DFT results

* rhombohedral Ga3AlN4 (R3m): r2SCAN+D3(BJ)-ATM (remark: without LO-TO splitting) maximum zone-center phonon frequency (no LO-TO splitting) 791 cm⁻¹
* tetragonal Gd2BiO2 (I4/mmm), under uniaxial strain of +1% in the [001] direction, other dimensions fixed: MACE-MPA-0 (machine-learned potential) (remark: without LO-TO splitting) maximum zone-center phonon frequency (no LO-TO splitting) 496 cm⁻¹
* K2YBiS4 (P2/m), +2.25% uniaxial strain along [100], other dimensions held: HSE06 hybrid DFT (remark: without LO-TO splitting) maximum zone-center phonon frequency (no LO-TO splitting) 263 cm⁻¹
* trigonal SnGeTiO6 (P312), fixed SnGeSiO6 cell: SOGGA11 (remark: without LO-TO splitting) maximum zone-center phonon frequency (no LO-TO splitting) 798 cm⁻¹
* tetragonal B2PAs (P-4m2): SOGGA11 (remark: without LO-TO splitting) maximum zone-center phonon frequency (no LO-TO splitting) 751 cm⁻¹
* BaSe2S (P-421m): PET-OMat-S (machine-learned potential) (remark: without LO-TO splitting) maximum zone-center phonon frequency (no LO-TO splitting) 348 cm⁻¹
* monoclinic NaLiAu2F8 (C2/m): HSE06 hybrid DFT (remark: without LO-TO splitting) maximum zone-center phonon frequency (no LO-TO splitting) 619 cm⁻¹
* tetragonal Sc3HfCu2 (P4/mmm): PET-OMat-S (machine-learned potential) (remark: without LO-TO splitting) maximum zone-center phonon frequency (no LO-TO splitting) 209 cm⁻¹